low-density a-InGaZnO<sub>4</sub> model with ρ = 4.75 g·cm⁻³, O atom (bonded to 1 In, 1 Ga and 1 Zn; to 1 In, 1 Ga and 2 Zn without the defect; 2.69 Å from the defect) at interstitial H (charge +1; as a hydroxyl; nearest metals Ga at 2.4 Å, In at 2.7 Å, Zn at 2.9 Å, In at 2.9 Å and Zn at 3.2 Å)
functional: HSE06 on r2SCAN geometries
remark: such values missed their lab check; a learned potential made the glass
¹⁷O quadrupole coupling constant (C_Q): -3.90 MHz